Compound & Space group & Method & Result \\
\hline
MnCo$_{5}$ & P$\bar{3}$m1, #164 & r2SCAN & theoretical density 8.53 g/cc; formation energy with respect to competing phases 5 meV atom⁻¹; atomization energy per atom 4.55 eV per atom; electronic density of states at the Fermi level N(E$_{F}$) 0.87 per eV per atom \\
AgZnInSe$_{3}$ & Cc, #9 & r²SCAN+rVV10 & theoretical density 5.63 g/cc; formation energy with respect to competing phases 17 meV atom⁻¹; atomization energy per atom 3.18 eV per atom \\
CuInVO$_{5}$ & P2$_{1}$/c, #14 & r²SCAN+U & theoretical density 5.17 g/cc; formation energy with respect to competing phases 1 meV atom⁻¹ \\
AcGaN & P4/nmm & r²SCAN+rVV10 & theoretical density 8.65 g/cc; formation energy with respect to competing phases 139 meV atom⁻¹; atomization energy per atom 4.84 eV per atom; electronic density of states at the Fermi level N(E$_{F}$) 0.27 per eV per atom \\